First-principles data

Q: What does PBEsol give for Sc4PtPd2Zn in R-3m, #166?
A: The density of states within about 0.4 eV of the Fermi level is 0.747 states/eV per atom.

Q: What does BEEF-vdW give for V2Nb3Ta2C7 in R3m, #160?
A: The density of states within about 0.4 eV of the Fermi level is 0.435 states/eV per atom.